Calculated properties

crystal, symmetry, method, remark, "Δρ0 per at.% excess Ca, Al-vacancy-compensated, dilute limit [μΩ-cm]"
Al2Ca, Fd-3m, r2SCAN + defect scattering theory, not checked against measurements; this defect holds the excess only below a site fraction of about 3e-08 at 400 °C, 50.4